First-principles data

Substitutional cadmium on the palladium site in Pd-Ni-Sn compound PdNi$_{2}$Sn [P4/mmm] (substituted fraction x = 1/8) was studied in GGA-PBEsol (remark: doubtful: the average over energy may be far from the value at the Fermi level itself, and can even change the other way), where its near-Fermi-level density of states (DOS, window half-width ≈ 0.4 eV) equals 0.487 states/eV per atom.

Within GGA-PBEsol, neutral copper on the lanthanum site in lanthanum palladium copper arsenide La$_{2}$PdCu$_{3}$As$_{4}$ [P$\bar{4}$m2] (30-atom cell, chemical potentials of the pure elements) is found to have a formation energy E$_{f}$ of 4.73 eV.